B4 magnesium selenide; MACE-MPA-0 (machine-learned potential); relative energy (rocksalt phase = 0) -19.65 meV per atom
lead sulphide (P63/mmc); PBEsol; relative energy (rocksalt phase = 0) 64.27 meV per atom